Computed values

With r²SCAN, we obtain for HfNb2C3 (hafnium niobium carbide) (P-3m1) an average volume per atom of 11.6 A^3/atom.
With r²SCAN, we obtain for KMoCl4 (potassium molybdenum chloride) (R3) an average volume per atom of 28.7 A^3/atom.